{"formula": "the reaction SiH4* → SiH3* + H* on Ru(10-15) precovered with 5.9 Si per nm²", "case": "1.35 nm² cell", "xc": "optB88-vdW//rev-vdW-DF2", "remark": "the same calculation in rev-vdW-DF2 missed its lab check on clean surfaces' barriers; it may split as it lands; no saddle was found on the path", "energy of the proposed path's top above the adsorbed reactant [eV]": 0.00}
{"formula": "the reaction Ir(CH2CHCH2)(CO)3* → Ir(CH2CHCH)(CO)3* + H* on Ir(211) precovered with 7.7 NH per nm²", "case": "1.82 nm² cell", "xc": "optB88-vdW//rev-vdW-DF2", "remark": "the same calculation in rev-vdW-DF2 missed its lab check on clean surfaces' barriers; an adsorbed state may be short-lived; it may split as it lands; the barrier may be far too high, as the path may not begin at the reactant's lowest pose; the barrier may be far too high, as the top wasn't joined to the reactant; no saddle, as the path falls straight to the products; further bonds break past the saddle", "energy of the proposed path's top above the adsorbed reactant [eV]": 1.22}
{"formula": "the reaction Ni(CO)4* → Ni(CO)3* + CO* on Al/Ni-terminated NiAl(110) precovered with 2.1 CH3CH(CH2)CH3 per nm²", "case": "0.94 nm² cell", "xc": "RPBE//rev-vdW-DF2", "remark": "an adsorbed state may be short-lived; no saddle, as the path falls straight to the products; the reactant is unbound in this method, so this means little; the top lies below the separated reactants or products", "energy of the proposed path's top above the adsorbed reactant [eV]": -0.23}
{"formula": "the reaction H2O2* → 2 OH* on Mo(110) precovered with 2.3 (EtCp) per nm²", "case": "1.75 nm² cell", "xc": "rev-vdW-DF2", "remark": "this method missed its lab check on clean surfaces' barriers; an adsorbed state may be short-lived; no saddle, as the path falls straight to the products; the top lies below the separated reactants or products", "energy of the proposed path's top above the adsorbed reactant [eV]": -0.01}
{"formula": "dissociation of adsorbed RhH(CO)₄ to adsorbed RhH(CO)₃ and CO on the Rh(111) surface with NH preadsorbed at a coverage of 6.0 nm⁻²", "case": "1.01 nm² of surface per periodic cell", "xc": "rev-vdW-DF2", "remark": "this method missed its lab check on clean surfaces' barriers; a bond is so stretched that an adsorbate may be little more than its pieces; the layer rearranges into a higher form than its reference, and a lower one may exist; an adsorbed state may be short-lived; it may split as it lands; no saddle, as the path falls straight to the products", "energy of the proposed path's top above the adsorbed reactant [eV]": 0.05}
{"formula": "the reaction Ni(CO)* → Ni* + CO* on Ni/Si-terminated NiSi(010) (axes b < a < c)", "xc": "r2SCAN+rVV10//rev-vdW-DF2", "remark": "the same calculation in rev-vdW-DF2 missed its lab check; the surface itself rearranges; no saddle was found on the path", "energy of the proposed path's top above the adsorbed reactant [eV]": 0.54}
{"formula": "the reaction Hf(NH)F2* → Hf(HF)NF* on Hf/N-terminated HfN(100)", "xc": "RPBE//rev-vdW-DF2", "remark": "probably too high; no saddle, and the path may rise further; the top lies below the separated reactants or products", "energy of the proposed path's top above the adsorbed reactant [eV]": 2.66}
{"formula": "the reaction TiCpCl3* → Ti(cyclo[CCHCHCHCH])Cl3* + H* on Si-terminated C54-TiSi2(111) precovered with 8.8 Si per nm²", "case": "1.36 nm² cell", "xc": "r2SCAN+rVV10//rev-vdW-DF2", "remark": "the same calculation in rev-vdW-DF2 missed its lab check on clean surfaces' barriers; the barrier may be far too high, as the top wasn't joined to the reactant; no saddle, as the path falls straight to the products", "energy of the proposed path's top above the adsorbed reactant [eV]": 1.03, "energy of the proposed path's top relative to the gas-phase reactant [eV]": 0.44}
{"formula": "reaction AlCl3* → AlCl2* + Cl* on Al-terminated γ-TiAl(110) precovered with 8.8 CH3 per nm²", "case": "1.37 nm² of surface per periodic cell", "xc": "RPBE//rev-vdW-DF2", "remark": "the surface itself rearranges; the layer rearranges into a lower form than its reference; the layer has a lower arrangement that the search missed; counts from the reactant's rearranged layer; the search may have missed a lower arrangement of the layer; may include a further rebuilding of the surface; the layer is metastable; no saddle, and the path may rise further; the reactant is unbound in this method, so this means little", "energy of the proposed path's top above the adsorbed reactant [eV]": 0.11}
{"formula": "surface reaction AlCl₃(ads) → AlCl₂(ads) + Cl(ads) on Al/Rh-terminated RhAl(110) initially covered with PF₃ at 3.0 per nm²", "case": "1.01 nm² of surface per periodic cell", "xc": "rev-vdW-DF2", "remark": "this method missed its lab check on clean surfaces' barriers; the layer rearranges into a higher form than its reference, and a lower one may exist; no saddle was found on the path", "energy of the proposed path's top above the adsorbed reactant [eV]": 0.22, "energy of the proposed path's top relative to the gas-phase reactant [eV]": -1.66, "energy of the proposed path's top less that on the clean surface, both relative to the gas [eV]": 0.30}
{"formula": "reaction Zr(N(CH3)2)2* → Zr(N(CH3)2)* + N(CH3)2* on Al-terminated D023-ZrAl3(110)", "xc": "rev-vdW-DF2", "remark": "this method missed its lab check; a much lower path may exist; no saddle was found on the path", "energy of the proposed path's top above the adsorbed reactant [eV]": 1.03}
{"formula": "cyclo[CH(SiH₃)CHCHCHCH]* → cyclo[CH(SiH₂)CHCHCHCH]* + H* on the Si-terminated (110) surface of Mo₅Si₃", "xc": "optB88-vdW//rev-vdW-DF2", "remark": "the same calculation in rev-vdW-DF2 missed its lab check; it probably has a faster way to split; no saddle was found on the path", "energy of the proposed path's top above the adsorbed reactant [eV]": 0.14, "energy of the proposed path's top relative to the gas-phase reactant [eV]": -1.49}
{"formula": "SiH₂Br₂* dissociation to SiHBr₂* and H* on Mo/Si-terminated t-MoSi₂(110)", "xc": "r2SCAN+rVV10//rev-vdW-DF2", "remark": "the same calculation in rev-vdW-DF2 missed its lab check; it probably has a faster way to split; no saddle was found on the path", "energy of the proposed path's top above the adsorbed reactant [eV]": 0.00, "energy of the proposed path's top relative to the gas-phase reactant [eV]": -2.05}